First-principles data

According to HSE06, OsLi4O5 [I4/m] has a computed band gap of 1.69 eV.
According to HSE06, VNa3K3Br8 [R-3m] has a computed band gap of 4.04 eV.
According to r2SCAN, ErBiGeO5 [Pbca] (remark: 4f levels left out) has a computed band gap of 4.02 eV.
At the HSE06 level, Sr2Pt3Ge [R-3m] shows a computed band gap of 0.00 eV.
At the r2SCAN level, Al3Cu2NiTi2Hf [Amm2] shows a computed band gap of 0.00 eV.
According to r2SCAN+U, AlMnKO4 [P2/m] has a computed band gap of 2.94 eV.
According to GW (G₀W₀@r2SCAN), dugganite-type V2Zn3Pb3TeO14 has a computed band gap of 4.83 eV. As measured, it has a band gap of 3.68 eV (trigonal).
At the r2SCAN+rVV10 level, Tl2HgI2Br2 [Ama2] shows a computed band gap of 2.43 eV.
According to r2SCAN, PtRh6Cr2 [C2/m] has a computed band gap of 0.00 eV.
At the r2SCAN level, AuIrNi2 [P4/mmm] shows a computed band gap of 0.00 eV.
According to HSE06, MgCoSiO4 [Pnma] has a computed band gap of 4.55 eV.
At the GW (G₀W₀@r2SCAN) level, ordered Mg0.75Zn0.25O [Cm] shows a computed band gap of 5.38 eV.
According to HSE06, C30H38N6O2 [P-1] has a computed band gap of 1.66 eV.
At the HSE06 level, AlHg2CuS4 [I-4] shows a computed band gap of 1.34 eV.
At the HSE06 level, CsKPbO3 [Cmcm] shows a computed band gap of 2.71 eV.
According to HSE06, IrSr3LiO6 [C2/c] has a computed band gap of 1.58 eV.